| Crystal | Symmetry | Method | Calculated E$_{gap}$ [eV] |
|---|---|---|---|
| monoclinic Pb$_{3}$Be$_{3}$S$_{2}$Se$_{4}$ | Cm | DD-r2SCANH | 1.80 |